Calculated properties

Task: estimate the harmonic transition-state theory on RPBE//rev-vdW-DF2 result for the reaction Ir(C2H4)(Cp)* → Ir(C2H4)* + (Cp)* on Al/Ir-terminated IrAl(110).
Answer: log10 k_fwd (s⁻¹) at 200 °C 6.6, log10 k_fwd (s⁻¹) at 300 °C 7.7, log10 k_fwd (s⁻¹) at 400 °C 8.5 and log10 of the site-normalized backward rate constant in s⁻¹ at unit coverages, 300 °C 5.2

Task: estimate the HSE06 on r2SCAN geometries result for an O atom (bonded to 2 In and 2 Zn; 2.57 Å from the defect) at an O vacancy holding one H (charge +1; as H on metal; the missing O was bonded to 2 In and 2 Zn; nearest metals Zn at 1.8 Å, Zn at 1.9 Å, In at 2.0 Å, In at 2.6 Å and In at 3.7 Å) in amorphous phase of In-Ga-Zn-O with 4:2:3 cation stoichiometry (remark: such values missed their lab check; a learned potential made the glass).
Answer: nuclear quadrupole coupling constant C_Q of ¹⁷O 2.20 MHz

Task: estimate the vdW-DF2 result for CO on clean Ta(110) (non-dissociative adsorption, θ = 0.81 nm⁻²).
Answer: shortest C(adsorbate)-Ta(surface) bond length 2.06 Å

Q: What does HSE06 on r2SCAN geometries give for an O atom (bonded to 3 In and 1 Zn; 3.05 Å from the defect) at an O vacancy (charge 0; the missing O was bonded to 3 In and 1 Ga; nearest metals In at 1.7 Å, Ga at 1.7 Å, In at 2.6 Å, In at 2.8 Å and In at 3.5 Å) in amorphous phase of In-Ga-Zn-O with 3:1:1 cation stoichiometry (remark: such values missed their lab check; a learned potential made the glass)?
A: The nuclear quadrupole coupling constant C_Q of ¹⁷O is -2.31 MHz.